DFT results

Crystal & Symmetry & System & Method & Remark & Result & lab value \\
\hline
KTi2F7 & Cmmm & neutral F vacancy (site 1 of 3), 30-atom cell, from the pure elements & r2SCAN meta-GGA & - & formation energy 5.20 eV & - \\
HgZnSeTe & P3m1 & neutral Te interstitial, 32-atom cell, from the pure elements & r2SCAN meta-GGA & - & formation energy 3.21 eV & - \\
InSe$_2$ & C2/m & sheet, 2 layers & SCAN & - & ionization potential 5.82 eV & - \\
YZr3 & P63/mmc & (0001) surface, 5.2 Å film & mBEEF & - & density of states within about 0.2 eV of the Fermi level 1.642 states/eV per atom & - \\
CdSiPAs & Cc & - & r2SCAN meta-GGA & - & hole mass (harmonic mean over directions) 0.223 m_e & - \\
kesterite-type copper zinc tin sulfide & - & I replacing S, 1 in 16 & DFT (PBEsol) & - & substitution energy 1.05 eV & - \\
irarsite (IrAsS) & P2$_1$3 & - & HSE06 hybrid DFT & - & formation energy -0.79 eV per atom & - \\
Zn$_4$MgO$_5$ & Immm & - & GW (G₀W₀@HSE06) & - & calculated widest gap near the Fermi level 3.817 eV; calculated gap between filled and empty levels 3.817 eV & Zn0.8Mg0.2O (alloy, wurtzite, P63mc): optical gap = 3.75 eV (film, 300 K, nominal composition, Mg fraction 0.1725 by EDX, Tauc plot of absorption) \\
Zr5Te6 & P-3m1 & Y substituting for Zr (site 1 of 4), 1 in 15 & r2SCAN+SOC & doubtful: it includes the strain energy of another functional's geometry & substitution energy -0.67 eV & - \\
Ti$_3$SnO$_7$ & P2$_1$/m & Ge replacing Sn, 1 in 4 & HSE12s & - & calculated widest gap near the Fermi level 2.766 eV; calculated gap between filled and empty levels 2.766 eV & - \\
In$_4$Sc$_4$Y$_5$(101) & I4/m & 13.2 Å film & r2SCAN+D3(BJ) & - & surface energy 1.46 J/m² & - \\
Ga$_2$Fe$_6$B & P$\bar{6}$2m & - & PBEsol+DMFT & - & calculated band gap 0.00 eV & - \\
Al$_2$AuZr$_2$ & C2/m & - & DFT (PBEsol) & - & density of states within about 0.4 eV of the Fermi level 0.630 states/eV per atom & - \\
LaRuCoB2 & I-4m2 & (100) surface, 9.4 Å film & DFT (PBEsol) & - & work function 4.10 eV & - \\
Ga$_3$InSe$_3$S & - & Zn replacing Ga (next to 1 In, 1 S and 2 Se) in a sheet, 1 in 12 & DFT-LDA & doubtful & work function 5.69 eV & - \\
Cu$_5$Pt$_2$Ge & Pbam & - & optB88-vdW & - & density of states within about 0.4 eV of the Fermi level 0.323 states/eV per atom & - \\
tetrapalladium sulfide (Pd$_4$S) & P$\bar{4}$2$_1$c & - & TM & - & volume 14.5 Å³ per atom & - \\
Sr2Sc2O5 & C2/m & (010) surface, 6.2 Å film & SevenNet-0 (machine-learned potential) & - & surface energy 0.87 J/m² & - \\
AlZnIr$_2$ & Fm$\bar{3}$m & - & DFT (PBEsol) & - & density of states within about 0.2 eV of the Fermi level 0.263 states/eV per atom; mean Fermi velocity 9.248 10⁵ m/s & - \\
Sn$_4$Ge$_4$Se$_7$S$_5$ & P1 & - & r2SCAN+rVV10 & doubtful: the cell and its end members may not have kept one structure & energy of mixing from SnGeSe3 and SnGeS3 in the P21/c structure 8.328 meV/atom & - \\
WMo$_2$La$_3$N$_6$ & C2/m & - & r2SCAN meta-GGA & - & volume 14.4 Å³ per atom & - \\
SnNiNb(110) & F$\bar{4}$3m & 12.6 Å film & r2SCAN meta-GGA & - & work function 4.59 eV & - \\
HgTl$_2$Br$_4$(100) & C2/m & 11.8 Å film & HSE06 hybrid DFT & - & electron affinity 3.54 eV & - \\
In$_3$Zr$_5$ & - & (110) film, about 8 Å thick ({101} on the underlying tetragonal axes), with Sn for the outermost In & r2SCAN meta-GGA & - & work function 4.03 eV & - \\